First-principles data

Within r2SCAN, tin on the thallium site in tetragonal Cu2TlInS4 [I-4] (1 of 4 replaced) is found to have a substitutional energy of 0.13 eV.